At the vdW-DF2 level, atomic H adsorbed on bare θ-TaN(0001), ending in Ta (coverage 1.12 per nm²) (remark: the surface is metastable, as it has a lower form) shows a shortest bond from adsorbate H to surface Ta of 2.03 Å.